{"formula": "gaseous Sc(NH2)(OiPr)2⁺", "case": "doublet, cation of: amidodiisopropoxoscandium", "xc": "ωB97X-D3(BJ)", "Sc-N distance [Å]": 2.311, "Sc-O distance (center to ligand) [Å]": 1.811, "smallest N-Sc-O angle [degrees]": 109, "largest N-Sc-O angle [degrees]": 110, "O-Sc-O angle [degrees]": 122}